Computed values

r2SCAN+D3(BJ) gives ordered W0.5Mo0.5S2 in No. 187 (P-6m2 site ordering, fraction of unlike pairs = 0%) a mean atomic volume of 18 Å3/atom.